Calculated properties

crystal	space group	system	theory	remark	result
bare Rh(111)	-	C atom (in C4O4W; bonded to O and W, and to 3 Rh of the surface) of reacted W(CO)6 (split into C4O4W (on Rh) and 2 × CO (on Rh)), coverage 1.01 per nm²	RPBE ΔSCF on r2SCAN+rVV10 geometries	its lab check passed, but had no case like this; other products may be lower	C 1s XPS peak position on a Fermi-referenced binding-energy scale calibrated with one measured line 285.29 eV
electron-impact ion-pair formation from gas-phase IrI(CO)3 producing IrI(CO)2⁻ and CO⁺	-	-	PBE0-D3(BJ)//ωB97X-D3(BJ)	not checked against measurements	thermodynamic threshold (T = 0 K) 13.44 eV
a-InGaZnO4	-	In atom (neighbours O at 2.12, 2.13, 2.13, 2.16, 2.28 and 2.35 Å; nearest metal Zn at 2.95 Å; 5.66 Å from the defect) at an O vacancy holding one H (charge 0; as H on metal; the missing O was bonded to 1 Ga and 2 Zn; nearest metals Ga at 1.7 Å, Zn at 2.1 Å, In at 2.6 Å, Zn at 3.0 Å and Zn at 3.4 Å)	HSE06 on r2SCAN geometries	a learned potential made the glass; this form is never the stable one in HSE06	site-projected s spin magnetisation (PAW sphere) 0.002 electrons; p contribution to the atom's net spin in its projector augmented-wave (PAW) sphere 0.000 electrons; d contribution to the atomic spin moment inside the PAW sphere 0.000 electrons
amorphous ternary oxide containing indium and zinc in a mole ratio of 1 to 2	-	Zn atom (bonded to 4 O at 1.95 to 2.00 Å) (the higher in coupling of 2 such), quenched structure 1, no defects	r2SCAN with semicore states	such values missed their lab check; a learned potential made the glass; the sign means little, as η is near 1	electric quadrupole interaction constant C_Q(⁶⁷Zn) 11.2 MHz
aqueous cleavage of the Si-N bond of Si(NH2)3-NH2 (a cluster model of silicon nitride) by NH2OH (by its O)	-	1 M etchant, 3 more waters treated explicitly, associative channel	DLPNO-CCSD(T)/CBS//B3LYP-D4 plus ωB97M-V/SMD solvation	this method missed its lab check; ωB97M-V's Si-N barriers are far below those from measured etch rates	maximum Gibbs energy rise from the reactants or any minimum to a later transition state at 25 °C 68.8 kJ/mol; log10 of the Eyring rate constant per bond (s⁻¹) at 25 °C and 1 M etchant 0.7
hydroxylated monoclinic HfO2(-111), with 2.3 terminal OH and 2.3 bridging OH per nm², then modified (OH replaced by Cl: 0.8 per nm²)	-	recoil ejection of Cl from the surface, PKA: outermost Cl with 3 Cl–Hf bonds to the surface, direction: outward normal, cell: 1.31 nm², temperature: 0 K	HSE06 on r2SCAN geometries	not checked against measurements	ΔE for removal of neutral Cl to infinity (all atoms frozen) 5.41 eV
Ba7Al4Ge9	Fmm2	r2SCAN structure, axes c < a < b	r2SCAN+SOC + Boltzmann transport with a constant mean free path	not checked against measurements	three-axis average of the transverse orbital MR at a field-mean free path product of 100 T nm 3.5 %; three-axis average of the transverse orbital MR at a field-mean free path product of 1000 T nm 100 %; longitudinal orbital MR ratio [ρ(B) − ρ(0)]/ρ(0) at Bℓ = 100 T nm, three-axis mean 1.2 %; longitudinal orbital MR ratio [ρ(B) − ρ(0)]/ρ(0) at Bℓ = 1000 T nm, three-axis mean 21 %
electron-attachment-induced fragmentation of vapor-phase RuOBr3 into RuOBr2⁻ and neutral Br	-	-	r2SCAN-D4//ωB97X-D3(BJ)	not checked against measurements	thermodynamic threshold (T = 0 K) -0.51 eV